CdZnGe2As4 (I-4) by HSE => computed maximum gap around the Fermi energy 0.708 eV, computed highest occupied to lowest unoccupied eigenvalue gap 0.708 eV
Sc3ZnN (R-3c), (10-10) surface, 7.1 Å film by GGA-PBEsol => surface energy per unit area 1.88 J/m2
Tl2MnSnBr6 (No. 148) by GGA-PBEsol => atomic volume 31.8 A^3/atom
Ta5Fe (No. 123) by MACE-MPA-0 (machine-learned potential) => atomic volume 17.0 A^3/atom
Cu2CdSiS3Se (No. 8), Cl at the S position (Cl_S) (site 1 of 2), 1 in 12 by DFT-LDA (remark: doubtful: it includes the strain energy of another functional's geometry) => substitution energy E_sub 1.50 eV
SrPd3Si (No. 12), Ag at the Pd position (Ag_Pd) (12-fold site), 1 in 18 by r²SCAN => D(E) averaged from about 0.4 eV below to about 0.4 eV above EF 0.395 states/eV per atom
MAX-phase Nb2GaC, Ti at the Nb position (Ti_Nb), 1 in 16 by r²SCAN => unit cell dimension a 3.131 Å, cell parameter along the c axis 13.56 Å, ⟨d⟩ from the doped site to its 3 NNs 2.132 Å, change in average atomic volume -0.435 %
Ba2LaRuO6 (No. 2), P at the Ru position (P_Ru), 1 in 4 by GGA-PBEsol (remark: not the ground state) => substitution energy E_sub -3.49 eV
In3Al2GaN5As (Cm) by mBEEF => D(E) averaged from about 0.4 eV below to about 0.4 eV above EF 0.075 states/eV per atom
K2BeO2 (No. 14), (010) surface, 11.5 Å film by r²SCAN => surface energy per unit area 0.48 J/m2
ordered Cd0.8Zn0.2S0.2Te0.2Se0.6 (No. 5) by PET-MAD-S 1.6 (machine-learned potential) => formation energy -0.74 eV atom⁻¹
Ru2CoAl2 (No. 139), (001) surface, 21.1 Å film by HSE => work function 3.26 eV
ordered BaSe1.5S0.5 (No. 1), As at the Se position (As_Se) (site 2 of 3), 1 in 18 by GGA-PBEsol => substitution energy E_sub 1.32 eV
YTeO (No. 64) by SevenNet-0 (machine-learned potential) => atomic volume 21.2 A^3/atom
Cd7STe6 (R3m), Ga substituting for Cd (site 5 of 7), 1 in 21 by GGA-PBEsol => computed maximum gap around the Fermi energy 0.260 eV, computed highest occupied to lowest unoccupied eigenvalue gap 0.000 eV
V2WSi2 (No. 127), (100) surface, 9.7 Å film by GGA-PBEsol => work function 4.73 eV